DFT results

Within ωB97M-V/C-PCM//B3LYP-D4, the breaking of the Ge-O bond in a cluster model of GeO2, Ge(OH)F2-OGe(OH)3, on reaction with OH⁻ in the aqueous phase (1 M etchant, 3 more waters treated explicitly, associative channel) (remark: this method missed its lab check) is found to have a ΔG‡(25 °C, largest rise from reactants or any earlier minimum) of 59.5 kJ mol⁻¹ and a log₁₀(k_TST/s⁻¹) per bond (25 °C, [etchant] = 1 M) of 2.4.
Within ωB97M-V//PBE0-D3(BJ), gaseous NbCl2 is found to have a ΔE(BS doublet − quartet) of 50.0 kJ mol⁻¹.